Simulation summary

## cubic Nb-Ir-Au compound Nb₆IrAu (space group No. 200)
r²SCAN results
mean Bader charge (Nb): 0.67 e
mean Bader charge (Ir): -2.20 e
mean Bader charge (Au): -1.85 e

## orthorhombic Cl₄EuLa₃O₄ (space group No. 25)
r²SCAN results
mean Bader charge (La): 2.13 e
mean Bader charge (Eu): 2.07 e
mean Bader charge (O): -1.33 e
mean Bader charge (Cl): -0.79 e